First-principles data

an O vacancy near the interface of orthorhombic HfO2(100) on amorphous SiO2, 0.4 Å into the orthorhombic HfO2 from interface 2, at a site bonded to 2 Hf
functional: HISS
remark: one site in one model; shallow levels aren't counted
stable charge with the Fermi level at the VBM of orthorhombic HfO2: 2 e
stable charge with the Fermi level at the CBM of orthorhombic HfO2: -2 e